{"compound": "ZnBr2", "space_group": "No. 137", "system": "Zn-site Bi (Bi_Zn), 1-in-8 replacement", "method": "TASK", "net spin moment of the cell [μB]": 1, "largest spin moment on one atom [μB]": 0.371}
{"compound": "YScO4", "space_group": "No. 8", "system": "Y-site Ca (Ca_Y), 1-in-4 replacement", "method": "r2SCAN meta-GGA", "net spin moment of the cell [μB]": 0.999, "largest spin moment on one atom [μB]": 0.139}
{"compound": "LiMnSb", "space_group": "No. 129", "system": "neutral vacant Sb site (Va_Sb), 24 atoms per supercell", "method": "HSE06 hybrid DFT", "remark": "doubtful", "net spin moment of the cell [μB]": 0.000, "largest spin moment on one atom [μB]": 4.451}
{"compound": "InGa6Sb7", "space_group": "No. 8", "system": "neutral vacant Ga site (Va_Ga) (site 4 of 6), 42 atoms per supercell", "method": "DFT (PBEsol)", "remark": "doubtful: it relaxed to a cell whose proportions differ from the given one's by over 8%", "net spin moment of the cell [μB]": 0.540, "largest spin moment on one atom [μB]": 0.059}
{"compound": "Cd6SSe2Te3", "space_group": "Pmm2", "system": "Sb substituting for Se, 1 in 4", "method": "DFT (PBEsol)", "remark": "doubtful", "net spin moment of the cell [μB]": 0.333, "largest spin moment on one atom [μB]": 0.084}
{"compound": "In2Ga2AsSb3", "space_group": "No. 6", "system": "Sb-site Te (Te_Sb) (site 3 of 3), 1-in-12 replacement", "method": "r2SCAN+D3(BJ)", "remark": "doubtful: the moment doesn't fit the electron count, so bands are partly filled on this k-mesh", "net spin moment of the cell [μB]": 0.556, "largest spin moment on one atom [μB]": 0.047}
{"compound": "CaAlSiO4F", "space_group": "C2/c", "system": "In substituting for Si, 1 in 4", "method": "r2SCAN meta-GGA", "net spin moment of the cell [μB]": 1, "largest spin moment on one atom [μB]": 0.402}
{"compound": "alpha-quartz GeO2", "space_group": "No. 152", "system": "Ge-site Mo (Mo_Ge), 1-in-9 replacement", "method": "optB86b-vdW+U", "net spin moment of the cell [μB]": 2, "largest spin moment on one atom [μB]": 1.798}
{"compound": "HfTiSnS6", "space_group": "No. 156", "system": "neutral vacant Hf site (Va_Hf), 36 atoms per supercell", "method": "rVV10", "remark": "doubtful: the moment doesn't fit the electron count, so bands are partly filled on this k-mesh", "net spin moment of the cell [μB]": 0.667, "largest spin moment on one atom [μB]": 0.112}
{"compound": "1T-VS2", "system": "vanadium-site Sc (Sc_V), 1-in-9 replacement", "method": "HSE06+D3(BJ)", "remark": "doubtful: the k-mesh, or the interpolation on it, may be too coarse", "net spin moment of the cell [μB]": 7.96}
{"compound": "TlCoCl3", "space_group": "No. 194", "system": "neutral O at an interstitial site (O_i), 30 atoms per supercell", "method": "r2SCAN meta-GGA", "net spin moment of the cell [μB]": 18, "largest spin moment on one atom [μB]": 2.632}
{"compound": "chalcopyrite MgSiP2", "space_group": "No. 122", "system": "P-site Ge (Ge_P), 1-in-20 replacement", "method": "vdW-DF2", "net spin moment of the cell [μB]": 0.999, "largest spin moment on one atom [μB]": 0.262}
{"compound": "zinc-blende GaP", "system": "Ga-site Pd (Pd_Ga), 1-in-27 replacement", "method": "rSCAN", "remark": "doubtful: the moment doesn't fit the electron count, so bands are partly filled on this k-mesh", "net spin moment of the cell [μB]": 1.249, "largest spin moment on one atom [μB]": 0.336}
{"compound": "W3MoS3Se5", "space_group": "No. 156", "system": "Se-site P (P_Se) (site 1 of 5), 1-in-15 replacement", "method": "PBE0", "remark": "doubtful", "net spin moment of the cell [μB]": 0.111, "largest spin moment on one atom [μB]": 0.031}
{"compound": "wolframite-type ScTaO4", "space_group": "No. 13", "system": "Sc-site Li (Li_Sc), 1-in-4 replacement", "method": "DD-r2SCANH", "remark": "doubtful: the run may have ended in a false, metastable or unconverged electronic or spin state", "net spin moment of the cell [μB]": 2}
{"compound": "ZnReF6", "space_group": "No. 148", "system": "F-site O (O_F), 16.7% O doping", "method": "r2SCAN meta-GGA", "net spin moment of the cell [μB]": 2, "largest spin moment on one atom [μB]": 0.962}
{"compound": "Ca2CrNbO6", "space_group": "P21/c", "system": "neutral Nb-on-Ca antisite, 40-atom cell", "method": "SOGGA", "remark": "not the ground state; doubtful: the moment doesn't fit the electron count, so bands are partly filled on this k-mesh", "net spin moment of the cell [μB]": 12.83, "largest spin moment on one atom [μB]": 2.698}
{"compound": "CdAlSbTe", "space_group": "No. 160", "system": "Te-site Bi (Bi_Te), 1-in-7 replacement", "method": "HSE06 hybrid DFT", "remark": "doubtful", "net spin moment of the cell [μB]": 0.500, "largest spin moment on one atom [μB]": 0.133}
{"compound": "trirutile-type NiTa2O6", "system": "Ni-site Hf (Hf_Ni), 1-in-4 replacement", "method": "MS0", "net spin moment of the cell [μB]": 4, "largest spin moment on one atom [μB]": 1.570}
{"compound": "UNCl", "space_group": "No. 129", "system": "U-site La (La_U), 1-in-8 replacement", "method": "MVS", "net spin moment of the cell [μB]": 13, "largest spin moment on one atom [μB]": 1.997}
{"compound": "Cs4HClBr2", "space_group": "No. 10", "system": "neutral vacant Br site (Va_Br) (site 2 of 2), 32 atoms per supercell", "method": "DFT (PBEsol)", "net spin moment of the cell [μB]": 1, "largest spin moment on one atom [μB]": 0.018}
{"compound": "UO2", "space_group": "Fm-3m", "system": "Cl substituting for O, 1 in 16", "method": "PBEsol+U", "net spin moment of the cell [μB]": 17, "largest spin moment on one atom [μB]": 1.820}
{"compound": "SrCu2O2", "space_group": "No. 141", "system": "Cu-site Pt (Pt_Cu), 1-in-12 replacement", "method": "r2SCAN+rVV10", "net spin moment of the cell [μB]": 0.998, "largest spin moment on one atom [μB]": 0.215}
{"compound": "Sc2S3", "space_group": "No. 148", "system": "Sc-site Ti (Ti_Sc) (site 1 of 3), 1-in-12 replacement", "method": "r2SCAN+SOC", "net spin moment of the cell [μB]": 0.992, "largest spin moment on one atom [μB]": 0.705, "largest orbital moment on one atom, in size [μB]": 0.002}
{"compound": "zinc-blende ZnS", "space_group": "F-43m", "system": "Mn substituting for Zn, 1 in 16", "method": "r2SCAN+rVV10", "net spin moment of the cell [μB]": 5, "largest spin moment on one atom [μB]": 4.305}
{"compound": "BaRhBiO6", "space_group": "P312", "system": "neutral Rh interstitial, 27-atom cell", "method": "DFT (PBEsol)", "net spin moment of the cell [μB]": 3, "largest spin moment on one atom [μB]": 0.504}
{"compound": "orthorhombic CuGeO3", "space_group": "Pmma", "system": "F substituting for O (3-fold site), 1 in 18", "method": "r2SCAN+D3(BJ)", "remark": "not the ground state", "net spin moment of the cell [μB]": 5, "largest spin moment on one atom [μB]": 0.702}
{"compound": "Mg3Zn3S4Se2", "space_group": "No. 156", "system": "Zn-site Sb (Sb_Zn) (site 2 of 3), 1-in-12 replacement", "method": "r2SCAN+D3(BJ)", "net spin moment of the cell [μB]": 1, "largest spin moment on one atom [μB]": 0.329}
{"compound": "BaCu3O4", "space_group": "No. 65", "system": "Ba-site Lu (Lu_Ba), 1-in-4 replacement", "method": "BEEF-vdW", "remark": "doubtful: the moment doesn't fit the electron count, so bands are partly filled on this k-mesh", "net spin moment of the cell [μB]": 3.258, "largest spin moment on one atom [μB]": 0.380}
{"compound": "In3Al2As2Sb3", "space_group": "No. 160", "system": "Sb-site Sn (Sn_Sb) (site 1 of 3), 11.1% Sn doping", "method": "r2SCAN meta-GGA", "remark": "doubtful: the moment doesn't fit the electron count, so bands are partly filled on this k-mesh", "net spin moment of the cell [μB]": 0.516, "largest spin moment on one atom [μB]": 0.063}
{"compound": "Bi3InSe6", "space_group": "No. 8", "system": "Bi-site Ti (Ti_Bi) (site 2 of 3), 1-in-9 replacement", "method": "SCAN+rVV10", "net spin moment of the cell [μB]": 1, "largest spin moment on one atom [μB]": 0.845}
{"compound": "LiVF6", "space_group": "No. 12", "system": "F-site O (O_F) (site 2 of 2), 2.78% O doping", "method": "AM05", "net spin moment of the cell [μB]": 1, "largest spin moment on one atom [μB]": 0.866}